* Zr atom occupying an Ti site in amorphous Ti35Al15N50, mean of the per-site values: PBEsol on r²SCAN geometries (remark: not checked against measurements; a learned potential made the glass; some hops don't start from their lowest state; sites were chosen for an easy hop of the host's atom) vacancy-mediated migration barrier into an adjacent Ti vacancy 0.58 eV